Simulation summary

* BaGa2Ge2 [I4/mmm], (100) surface, 8.9 Å film: PBEsol calculated band gap 0.00 eV
* Hf2ZrIrN [Cmcm], (110) face, 12.4 Å thin film: PBEsol calculated band gap 0.00 eV
* Zr3Ta3Ir2 [R32]: PBEsol calculated band gap 0.00 eV
* Mg4In5Ga, (001) film, about 14 Å thick (on the ordered crystal's own axes), with Pb for the outermost In: r2SCAN calculated band gap 0.00 eV